Computed values

| Formula | Space group | Functional | me* [m₀] |
|---|---|---|---|
| GeSSe | C2/m, #12 | DFT (LDA) | 0.55 |